First-principles data

According to ωB97X-D3(BJ), the precursor complex in the gas-phase ligand metathesis of RhF₆ with SiH₃N(CH₃)₂ yielding Rh(N(CH₃)₂)F₅ and SiH₃F (quartet) has a Rh–F distance (bond broken in the reaction) of 1.94 Å, a Rh-F Mayer bond order (bond broken by the reaction) of 0.52, a Si–N distance (bond broken in the reaction) of 1.83 Å, a Si-N Mayer bond order (bond broken by the reaction) of 0.79, a Rh–N distance (bond formed in the reaction) of 3.61 Å and a Rh-N MBO (bond formed on reaction) of 0.00.

At the ωB97X-D3(BJ) level, the protonolysis channel of the gas-phase RhF₆ + (CH₃)₃CNH₂ reaction leading to Rh((CH₃)₃CNH)F₅ + HF shows a Rh–F interatomic distance for the bond that reacts in the first reactant of 1.81 Å, a Mayer bond order of the reacting Rh-F bond in the first reactant of 0.90, a Hirshfeld atomic charge on rhodium in reactant 1 of 1.05 e, a length of the reacting H–N bond in the second reactant of 1.02 Å and a MBO of the reacting H–N bond in reactant 2 of 0.99.